Computed values

Within r2SCAN+D3(BJ)-ATM, a neutral Ga interstitial in TaZn2Ga4 (I4/mmm) (28-atom cell, from the pure elements) (remark: doubtful) is found to have a formation energy E<sub>f</sub> of 1.0 eV. orthorhombic BaLaGeSn (Amm2, no. 38) was studied in HSE, where its DOS near E<sub>F</sub> (about ±0.4 eV) equals 0.635 states/eV per atom. Within r2SCAN+D3(BJ)-ATM, the (101) surface of anatase TiO2 (I41/amd) (7.0 Å film) is found to have a specific surface energy of 0.7 J m⁻². Experimentally, TiO2 (anatase, I41/amd) has a mean surface energy of 0.74 J/m² (anhydrous surface). cubic SiN<sub>2</sub> (Pa-3, no. 205) was studied in DD-r2SCANH, where its calculated largest spacing between adjacent energy levels near the Fermi level equals 7.526 eV and its calculated ε(lowest unoccupied) − ε(highest occupied) equals 7.526 eV. Within GGA-PBEsol, orthorhombic FeNiB (Ima2, no. 46) is found to have an average volume per atom of 9 Å³/atom. Within PET-OMAD-S (machine-learned potential), BaCaSc8Ga10 (I4/mmm) is found to have a formation enthalpy of -0.6 eV/atom. CdZn4Te5 (Cm) was studied in SevenNet-l3i5 (machine-learned potential), where its formation enthalpy equals -0.5 eV/atom. Within r2SCAN+SOC, tetragonal HfTa<sub>4</sub>Ir<sub>5</sub> (P4/mmm, no. 123) (remark: doubtful: it includes the strain energy of another functional's geometry) is found to have a formation enthalpy of -0.7 eV/atom. Within GGA-PBEsol, orthorhombic LiCaSb (Pnma, no. 62) is found to have a median photon energy of the optical transitions of 3.058 eV. the tetragonal Hf<sub>2</sub>Zn<sub>2</sub>Ga(100) surface (P4/mbm, no. 127) (slab thickness = 12.8 Å) was studied in DFT-LDA (remark: doubtful: it includes the strain energy of another functional's geometry), where its specific surface energy equals 2.3 J m⁻². monoclinic ordered In<sub>0.625</sub>Ga<sub>0.375</sub>P<sub>0.5</sub>As<sub>0.5</sub> (Cm, no. 8) was studied in GW (G₀W₀@r2SCAN), where its calculated largest spacing between adjacent energy levels near the Fermi level equals 1.091 eV and its calculated ε(lowest unoccupied) − ε(highest occupied) equals 1.091 eV. rhombohedral Ni<sub>4</sub>Zn (R-3m, no. 166) was studied in r²SCAN, where its average volume per atom equals 11 Å³/atom. Within GGA-PBEsol, InAu2SnBi (C2/m) is found to have an average volume per atom of 25 Å³/atom. Within r²SCAN, the (10-10) surface of Mg4Rh2Ag3 (P-3m1) (3.8 Å film) (remark: doubtful) is found to have a DOS near E<sub>F</sub> (about ±0.2 eV) of 0.375 states/eV per atom. Within TM, rhombohedral Au<sub>2</sub>Sn<sub>3</sub> (R-3c, no. 167) (remark: doubtful: it includes the strain energy of another functional's geometry) is found to have a formation enthalpy of -0.1 eV/atom. A film with its surfaces parallel to the (0001) planes of Ti<sub>4</sub>Al<sub>3</sub> (thickness ~11 Å, Ga replacing the outermost Al atoms) was studied in GGA-PBEsol, where its electron work function equals 4.3 eV. A sheet of W2S3Te (C2/m) (4 layers) was studied in HSE06+D3(BJ), where its average electron effective mass equals 0.50 mₑ. Within GGA-PBEsol, orthorhombic Ta<sub>17</sub>NiB<sub>12</sub> (Amm2, no. 38) is found to have a DOS near E<sub>F</sub> (about ±0.4 eV) of 0.368 states/eV per atom. Within r²SCAN, a neutral Y vacancy (V<sub>Y</sub>) in orthorhombic Y<sub>2</sub>Ir<sub>4</sub>RhB<sub>4</sub> (Fmmm, no. 69) (33 atoms per supercell) is found to have an average outward breathing displacement of the defect's nearest neighbours of 0.000 Å and a largest atomic shift in the host crystal of 0.428 Å. InGaSSe (P3m1) was studied in HSE06+D3, where its average electron effective mass equals 0.19 mₑ. Within vdW-DF-cx, Cu substituting for Cd (site 2 of 2) in MgHgCdTe3 (P3m1) (16.7% Cu) (remark: doubtful) is found to have a total spin magnetic moment of the cell of 0.295 μ_B and a largest local spin magnetic moment μ<sub>spin</sub> of 0.060 μ_B. Within r²SCAN, the tetragonal Ba<sub>2</sub>CaReO<sub>6</sub>(100) surface (slab thickness = 8.8 Å) is found to have an average nearest-neighbor distance ⟨d<sub>NN</sub>⟩ of 2.116 Å, a slab thickness between the outermost nuclei of 8.298 Å and a minimum atomic pair distance r<sub>min</sub> of 1.786 Å. Within SOGGA, a film with its surfaces parallel to the (110) planes of ordered Rb<sub>0.2</sub>K<sub>0.8</sub>F (~11 Å slab cut parallel to {321} of the cubic parent structure, with Cs occupying the outermost K sites) is found to have an ionization potential (IP) of 5.1 eV. Within HSE, the (110) surface of Heusler Rh2CuSn (Fm-3m) (6.5 Å film) is found to have a DOS near E<sub>F</sub> (about ±0.2 eV) of 0.422 states/eV per atom.